Relaxed structures from a DFT study of B on Ga's site at the Ga core of the perfect 60° dislocation in GaAs (F-43m)

They can include metastable forms and reference structures, such as a clean host or a free molecule. Learned potentials proposed many of the starting structures, and made any amorphous part.

The defect in the dipole's cell (As288BGa287), relaxed in r2SCAN:
576
Lattice="18.9511 -19.7375 -0.8986 22.6495 19.7375 0.508 0 0 16.0337" pbc="T T T"
As 24.83 -0.425 -0.233
As 23.021 -3.704 0.011
Ga 18.333 -2.886 -0.002
Ga 25.325 -2.861 0.012
Ga 23.184 -6.168 0.14
As 16.097 -3.766 0.086
As 20.637 -16.861 0.212
Ga 23.021 -16.029 0.208
As 23.189 -13.56 0.237
As 25.608 -10.273 0.231
Ga 20.93 -9.452 0.223
As 20.878 -6.991 0.163
As 27.961 -6.914 0.205
Ga 16.259 -6.21 0.224
As 30.342 -3.426 0.183
Ga 16.121 -16.034 0.268
As 16.278 -13.581 0.329
Ga 25.554 -12.766 0.252
Ga 18.582 -12.741 0.267
As 18.625 -10.286 0.268
Ga 27.954 -9.436 0.27
Ga 30.302 -5.984 0.271
Ga 14.043 -9.516 0.388
As 14.001 -7.086 0.391
Ga 11.646 -3.025 0.416
As 11.139 -0.649 0.385
As 11.753 -10.347 0.513
Ga 32.88 -2.731 0.492
Ga 9.476 -6.378 0.623
As 7.166 -7.064 0.727
As 9.472 -3.995 0.746
As 40.427 -0.437 0.667
As 33.513 -0.315 0.748
Ga 35.921 0.446 0.697
As 36.462 2.868 0.843
Ga 5.173 -2.864 0.877
Ga 1.198 0.44 1.05
B 32.102 3.971 1.046
Ga 34.396 6.972 0.965
As 5.709 -0.446 1.075
Ga 8.135 0.325 1.068
As 8.821 2.74 1.139
As 30.145 3.23 1.116
As 32.128 6.07 1.058
As 11.315 6.003 1.25
Ga 27.564 7.074 1.237
Ga 29.821 10.265 1.165
Ga 11.357 3.449 1.265
Ga 13.651 6.925 1.326
As 13.657 9.449 1.274
As 27.524 9.493 1.257
Ga 16.001 10.277 1.348
Ga 25.333 13.586 1.341
Ga 25.458 3.745 1.412
As 18.406 6.155 1.406
As 25.316 6.189 1.351
Ga 20.712 6.984 1.402
As 20.669 9.446 1.376
Ga 22.974 10.282 1.351
As 23.028 12.738 1.381
As 16.063 12.767 1.355
Ga 18.425 13.56 1.398
As 25.504 16.038 1.421
As 14.447 -0.547 1.545
As 16.255 2.834 1.462
As 23.222 2.863 1.502
Ga 18.558 3.688 1.49
As 18.624 16.023 1.461
Ga 20.999 16.864 1.468
As 21.369 -0.438 1.748
Ga 16.676 0.384 1.667
Ga 23.625 0.425 1.729
As 28.307 -0.305 1.755
As 19.522 -3.716 2.024
Ga 21.797 -2.879 1.984
Ga 30.305 0.969 2.011
As 26.62 -3.631 2.059
Ga 14.932 -2.934 2.071
Ga 28.967 -2.735 2.113
Ga 19.529 -16.023 2.226
Ga 22.041 -12.734 2.242
As 22.097 -10.266 2.229
Ga 24.427 -9.447 2.224
As 17.422 -7.014 2.228
As 24.397 -6.967 2.16
Ga 19.7 -6.171 2.158
Ga 26.725 -6.119 2.184
As 17.189 -16.882 2.262
As 19.71 -13.564 2.264
Ga 15.186 -12.725 2.345
As 29.119 -10.315 2.293
Ga 17.483 -9.459 2.275
As 31.477 -6.88 2.306
As 15.199 -10.295 2.376
Ga 12.87 -6.276 2.411
As 12.751 -3.862 2.398
Ga 10.637 -9.537 2.536
Ga 33.854 -6.112 2.455
As 34.016 -3.625 2.506
As 10.614 -7.138 2.597
Ga 36.455 -2.858 2.571
As 36.972 -0.43 2.692
Ga 39.352 0.42 2.68
Ga 6.078 -6.219 2.754
Ga 8.462 -3.102 2.792
Ga 32.583 0.792 2.757
As 33.064 3.204 2.753
Ga 35.402 3.809 2.821
As 6.161 -3.786 2.856
As 35.546 6.22 2.945
As 2.27 -0.417 3.049
Ga 31.02 7.042 3.046
As 9.048 -0.733 3.095
Ga 4.649 0.431 3.078
As 5.201 2.86 3.109
Ga 7.651 3.617 3.138
Ga 28.827 3.91 3.124
As 30.979 9.457 3.122
As 7.759 6.111 3.162
As 28.722 6.311 3.223
Ga 10.139 6.891 3.233
As 12.669 2.704 3.308
As 24.113 9.457 3.347
Ga 12.488 10.324 3.258
Ga 26.395 10.303 3.276
As 26.427 12.738 3.328
Ga 13.147 0.232 3.427
As 26.649 2.927 3.398
Ga 14.99 3.637 3.423
As 14.879 6.124 3.354
As 21.885 6.162 3.411
Ga 17.206 6.97 3.397
Ga 24.163 7.009 3.359
As 17.179 9.449 3.362
Ga 19.509 10.266 3.381
As 19.571 12.732 3.4
Ga 21.902 13.565 3.396
Ga 24.434 16.888 3.442
As 19.772 2.861 3.52
Ga 22.047 3.706 3.49
As 22.098 16.023 3.463
As 17.902 -0.444 3.719
Ga 20.162 0.413 3.711
Ga 27.058 0.511 3.713
As 24.837 -0.423 3.773
As 23.022 -3.703 4.018
Ga 18.338 -2.879 4.006
Ga 25.327 -2.86 4.019
Ga 23.184 -6.167 4.148
As 16.103 -3.754 4.094
As 20.636 -16.861 4.222
Ga 23.019 -16.029 4.218
As 23.189 -13.561 4.246
As 25.609 -10.273 4.239
Ga 20.928 -9.452 4.23
As 20.877 -6.99 4.17
As 27.962 -6.911 4.212
Ga 16.269 -6.195 4.232
As 30.342 -3.416 4.191
Ga 16.078 -16.034 4.262
As 16.271 -13.582 4.336
Ga 25.553 -12.766 4.26
Ga 18.577 -12.743 4.275
As 18.623 -10.286 4.274
Ga 27.954 -9.434 4.277
Ga 30.302 -5.979 4.277
Ga 14.07 -9.481 4.397
As 14.014 -7.06 4.399
Ga 11.646 -3.026 4.423
As 11.139 -0.651 4.391
As 11.787 -10.29 4.52
Ga 32.874 -2.698 4.49
Ga 9.477 -6.38 4.628
As 7.17 -7.078 4.724
As 40.424 -0.435 4.677
As 33.495 -0.26 4.73
Ga 35.908 0.458 4.701
As 9.473 -3.997 4.752
As 36.395 2.884 4.818
Ga 5.173 -2.864 4.886
Ga 32.14 3.974 4.939
Ga 34.446 7.043 4.97
As 5.708 -0.447 5.084
Ga 8.134 0.325 5.077
Ga 1.196 0.44 5.059
As 8.82 2.74 5.149
As 29.911 3.107 5.138
As 32.133 6.358 5.066
Ga 27.566 7.072 5.246
Ga 29.829 10.246 5.154
Ga 11.358 3.45 5.274
As 11.315 6.003 5.259
Ga 13.651 6.926 5.335
As 13.657 9.45 5.283
As 27.527 9.49 5.261
Ga 25.333 13.586 5.349
Ga 25.474 3.746 5.402
As 18.406 6.156 5.416
As 25.318 6.188 5.357
Ga 20.713 6.985 5.411
As 20.67 9.446 5.385
Ga 16.001 10.279 5.358
Ga 22.975 10.282 5.36
As 23.028 12.738 5.391
As 16.063 12.77 5.364
Ga 18.425 13.562 5.408
As 25.504 16.038 5.431
As 16.256 2.837 5.47
As 23.233 2.865 5.503
Ga 18.559 3.689 5.499
As 18.621 16.026 5.471
Ga 20.997 16.866 5.478
As 14.448 -0.543 5.553
Ga 16.677 0.387 5.675
Ga 23.628 0.425 5.734
As 21.371 -0.437 5.755
As 28.277 -0.352 5.773
As 19.524 -3.715 6.032
Ga 21.799 -2.878 5.992
As 26.607 -3.652 6.068
Ga 14.935 -2.929 6.08
Ga 28.951 -2.763 6.126
Ga 30.275 0.903 6.069
Ga 19.512 -16.024 6.227
Ga 22.036 -12.737 6.25
As 22.093 -10.27 6.237
Ga 24.423 -9.453 6.232
As 17.424 -7.013 6.236
As 24.391 -6.976 6.168
Ga 19.702 -6.17 6.167
Ga 26.717 -6.133 6.193
As 17.164 -16.877 6.259
As 19.704 -13.566 6.272
As 29.119 -10.314 6.301
Ga 17.486 -9.459 6.285
As 31.476 -6.875 6.313
Ga 15.181 -12.727 6.355
As 15.202 -10.294 6.385
Ga 12.873 -6.266 6.421
As 12.752 -3.853 6.408
Ga 10.643 -9.524 6.548
Ga 33.85 -6.098 6.458
As 34.008 -3.605 6.507
As 10.617 -7.126 6.607
Ga 36.45 -2.849 6.579
As 36.961 -0.418 6.697
Ga 39.344 0.425 6.688
Ga 6.082 -6.226 6.756
Ga 8.464 -3.103 6.799
Ga 32.573 0.752 6.8
As 6.164 -3.792 6.861
Ga 35.449 3.794 6.874
As 33.156 3.107 6.955
As 35.54 6.215 6.954
As 9.05 -0.734 7.101
As 2.267 -0.416 7.059
Ga 4.648 0.428 7.088
As 5.197 2.858 7.12
Ga 7.649 3.616 7.148
Ga 31 7.111 7.095
Ga 28.771 3.902 7.162
As 7.758 6.111 7.171
As 28.722 6.308 7.231
Ga 10.138 6.891 7.242
As 30.97 9.511 7.153
As 12.671 2.706 7.317
Ga 12.487 10.327 7.265
Ga 26.399 10.301 7.284
As 26.43 12.736 7.335
Ga 13.147 0.234 7.436
As 26.606 2.915 7.425
Ga 14.992 3.638 7.432
As 14.88 6.126 7.363
As 21.887 6.161 7.419
Ga 17.207 6.972 7.407
Ga 24.165 7.006 7.367
As 17.179 9.452 7.372
As 24.117 9.455 7.354
Ga 19.51 10.268 7.39
As 19.571 12.735 7.41
Ga 21.902 13.566 7.405
As 19.777 2.861 7.526
Ga 22.053 3.705 7.494
As 22.097 16.024 7.473
Ga 24.434 16.888 7.451
As 17.903 -0.444 7.727
Ga 20.163 0.413 7.718
Ga 27.047 0.5 7.725
As 24.827 -0.431 7.784
As 23.018 -3.707 8.027
Ga 18.339 -2.879 8.014
Ga 25.323 -2.868 8.028
As 16.103 -3.753 8.102
As 20.617 -16.859 8.229
Ga 23.008 -16.03 8.225
As 25.606 -10.276 8.247
Ga 20.928 -9.454 8.239
As 20.876 -6.992 8.179
As 27.958 -6.918 8.222
Ga 16.271 -6.194 8.24
Ga 23.182 -6.171 8.157
As 30.336 -3.428 8.204
Ga 16.104 -16.034 8.29
As 16.272 -13.581 8.346
As 23.185 -13.562 8.254
Ga 25.551 -12.769 8.269
Ga 18.576 -12.742 8.284
As 18.624 -10.286 8.284
Ga 27.952 -9.438 8.286
Ga 30.299 -5.985 8.288
Ga 14.072 -9.479 8.404
As 14.015 -7.058 8.408
Ga 11.647 -3.02 8.434
As 11.139 -0.645 8.402
As 11.789 -10.288 8.53
Ga 32.873 -2.719 8.515
Ga 9.479 -6.374 8.639
As 7.167 -7.058 8.743
As 40.415 -0.43 8.687
Ga 35.906 0.452 8.718
As 9.474 -3.992 8.762
As 33.494 -0.296 8.767
Ga 5.177 -2.873 8.895
As 36.44 2.874 8.864
Ga 32.136 3.973 9.033
Ga 34.448 7.045 8.981
As 5.712 -0.453 9.091
Ga 8.137 0.323 9.085
Ga 1.189 0.441 9.068
As 32.135 6.359 9.077
As 8.821 2.739 9.156
As 29.906 3.104 9.151
Ga 29.819 10.274 9.182
Ga 11.358 3.45 9.282
As 11.315 6.004 9.267
Ga 13.652 6.927 9.343
Ga 27.566 7.072 9.254
As 13.657 9.452 9.291
As 27.526 9.491 9.273
Ga 25.452 3.743 9.427
As 18.408 6.155 9.424
As 25.317 6.187 9.368
Ga 20.715 6.983 9.419
As 20.672 9.445 9.393
Ga 15.999 10.286 9.365
Ga 22.978 10.28 9.368
As 23.031 12.736 9.398
As 16.058 12.781 9.371
Ga 18.422 13.568 9.415
Ga 25.337 13.585 9.357
As 25.506 16.036 9.438
As 16.261 2.837 9.479
As 23.218 2.86 9.519
Ga 18.566 3.688 9.509
As 18.616 16.034 9.479
Ga 20.993 16.869 9.486
As 14.449 -0.543 9.562
Ga 16.678 0.387 9.684
Ga 23.622 0.421 9.745
As 21.366 -0.44 9.764
As 28.275 -0.357 9.782
As 19.522 -3.717 10.041
Ga 21.797 -2.881 10.001
As 26.605 -3.656 10.078
Ga 14.935 -2.929 10.089
Ga 28.948 -2.768 10.136
Ga 30.269 0.904 10.091
Ga 19.51 -16.025 10.248
As 22.092 -10.271 10.246
Ga 24.422 -9.455 10.241
As 17.423 -7.014 10.245
As 24.389 -6.978 10.178
Ga 19.701 -6.172 10.176
Ga 26.716 -6.136 10.202
As 17.162 -16.878 10.295
As 19.703 -13.567 10.282
Ga 22.035 -12.738 10.259
As 29.118 -10.316 10.31
Ga 17.485 -9.46 10.294
As 31.476 -6.879 10.324
Ga 15.18 -12.728 10.366
As 15.201 -10.295 10.393
Ga 12.873 -6.266 10.43
As 12.753 -3.854 10.416
Ga 33.85 -6.101 10.476
As 34.006 -3.608 10.535
Ga 10.643 -9.524 10.558
As 10.617 -7.127 10.617
Ga 36.447 -2.849 10.593
As 36.951 -0.417 10.72
Ga 39.337 0.425 10.703
Ga 6.083 -6.228 10.78
Ga 8.464 -3.104 10.811
Ga 32.568 0.753 10.823
As 6.164 -3.793 10.877
Ga 35.445 3.792 10.894
As 33.153 3.106 11.045
As 35.539 6.213 10.965
As 9.049 -0.735 11.113
As 2.269 -0.417 11.063
Ga 4.649 0.428 11.092
As 5.197 2.858 11.122
Ga 30.999 7.111 11.105
Ga 7.649 3.616 11.153
Ga 28.77 3.902 11.174
As 7.758 6.11 11.178
As 28.721 6.309 11.24
Ga 10.138 6.89 11.25
As 30.969 9.51 11.166
As 12.67 2.705 11.325
Ga 12.487 10.325 11.275
Ga 26.399 10.303 11.294
As 26.429 12.737 11.346
Ga 13.147 0.232 11.444
As 26.607 2.915 11.439
Ga 14.992 3.637 11.439
As 14.879 6.125 11.37
As 21.887 6.16 11.429
Ga 17.207 6.971 11.413
Ga 24.166 7.004 11.378
As 17.179 9.451 11.376
As 24.117 9.454 11.365
Ga 19.509 10.268 11.396
As 19.571 12.734 11.414
Ga 21.902 13.565 11.411
As 19.781 2.861 11.541
Ga 22.059 3.704 11.516
As 22.098 16.023 11.477
Ga 24.435 16.887 11.457
As 17.902 -0.445 11.736
Ga 20.162 0.412 11.729
Ga 27.044 0.498 11.732
As 24.824 -0.433 11.793
As 23.016 -3.709 12.036
Ga 18.338 -2.88 12.023
Ga 25.321 -2.869 12.037
As 16.103 -3.755 12.111
As 20.637 -16.862 12.235
Ga 23.02 -16.03 12.231
Ga 20.926 -9.455 12.249
As 20.874 -6.994 12.189
As 27.959 -6.917 12.231
Ga 16.27 -6.196 12.249
Ga 23.181 -6.173 12.166
As 30.338 -3.427 12.213
Ga 16.072 -16.037 12.32
As 23.188 -13.562 12.261
Ga 25.553 -12.768 12.277
Ga 18.575 -12.745 12.294
As 18.621 -10.288 12.294
As 25.607 -10.276 12.256
Ga 27.953 -9.438 12.295
Ga 30.3 -5.985 12.297
As 16.268 -13.584 12.357
Ga 14.07 -9.482 12.413
As 14.014 -7.061 12.416
Ga 11.646 -3.024 12.443
As 11.139 -0.649 12.411
As 11.787 -10.291 12.539
Ga 32.87 -2.699 12.541
Ga 9.477 -6.38 12.65
As 40.425 -0.436 12.69
Ga 35.888 0.46 12.738
As 7.171 -7.08 12.762
As 9.473 -3.997 12.772
As 33.469 -0.257 12.819
Ga 5.173 -2.865 12.903
As 36.387 2.884 12.914
Ga 34.445 7.042 12.992
As 5.709 -0.447 13.099
Ga 8.135 0.325 13.094
Ga 1.197 0.439 13.074
Ga 32.131 3.977 13.129
As 32.131 6.361 13.09
As 8.82 2.74 13.163
As 29.903 3.103 13.163
Ga 29.831 10.242 13.212
Ga 11.357 3.449 13.29
As 11.315 6.003 13.275
Ga 27.563 7.078 13.258
As 13.657 9.449 13.299
As 27.526 9.494 13.283
As 18.406 6.155 13.431
As 25.32 6.185 13.379
Ga 13.651 6.925 13.351
Ga 20.713 6.984 13.427
As 20.67 9.446 13.4
Ga 16.001 10.278 13.372
Ga 22.975 10.281 13.375
As 23.028 12.738 13.405
As 16.063 12.768 13.378
Ga 18.425 13.561 13.422
Ga 25.334 13.586 13.366
As 25.504 16.037 13.446
As 16.256 2.835 13.487
As 23.243 2.865 13.54
Ga 18.559 3.688 13.516
Ga 25.488 3.742 13.459
As 18.622 16.025 13.484
Ga 20.998 16.865 13.492
As 14.447 -0.547 13.571
Ga 16.676 0.384 13.693
As 21.368 -0.438 13.774
As 28.27 -0.361 13.787
Ga 23.624 0.423 13.755
As 19.522 -3.717 14.05
Ga 21.797 -2.88 14.011
As 26.604 -3.655 14.086
Ga 14.933 -2.934 14.098
Ga 28.947 -2.77 14.142
Ga 30.257 0.903 14.108
Ga 19.53 -16.024 14.247
Ga 24.424 -9.454 14.25
As 24.39 -6.977 14.186
Ga 19.699 -6.172 14.185
Ga 26.716 -6.135 14.21
As 17.192 -16.885 14.286
As 19.709 -13.566 14.289
Ga 22.039 -12.736 14.267
As 22.094 -10.27 14.254
As 29.118 -10.316 14.319
Ga 17.482 -9.462 14.304
As 17.421 -7.016 14.254
As 31.477 -6.881 14.332
Ga 15.181 -12.731 14.375
As 15.196 -10.299 14.403
Ga 12.87 -6.274 14.439
As 12.751 -3.86 14.426
Ga 33.854 -6.114 14.478
As 34.019 -3.628 14.531
Ga 10.639 -9.534 14.569
As 10.614 -7.136 14.627
Ga 36.457 -2.858 14.597
As 36.971 -0.429 14.713
Ga 39.352 0.419 14.705
Ga 6.079 -6.22 14.781
Ga 8.462 -3.102 14.818
As 6.161 -3.787 14.882
Ga 32.539 0.816 14.898
Ga 35.371 3.802 14.955
As 35.539 6.214 14.977
As 9.049 -0.734 15.12
As 2.27 -0.417 15.073
Ga 4.649 0.431 15.102
As 5.2 2.86 15.132
Ga 7.651 3.617 15.163
Ga 28.836 3.921 15.214
As 7.759 6.111 15.187
As 28.716 6.32 15.244
Ga 31.02 7.042 15.155
As 30.983 9.457 15.198
As 12.669 2.704 15.333
As 33.033 3.21 15.264
Ga 10.139 6.89 15.259
Ga 12.487 10.323 15.283
Ga 26.395 10.303 15.303
Ga 14.99 3.636 15.448
As 14.879 6.124 15.379
As 21.885 6.161 15.436
Ga 17.206 6.969 15.422
Ga 24.164 7.008 15.385
As 17.178 9.448 15.386
As 24.113 9.456 15.372
Ga 19.509 10.266 15.405
As 19.571 12.732 15.423
As 26.427 12.738 15.354
Ga 21.902 13.565 15.42
Ga 13.146 0.231 15.453
As 19.772 2.858 15.545
As 26.665 2.926 15.477
Ga 22.048 3.704 15.517
As 22.098 16.022 15.486
Ga 24.434 16.888 15.466
As 17.9 -0.45 15.745
Ga 20.16 0.41 15.737
Ga 27.05 0.505 15.743
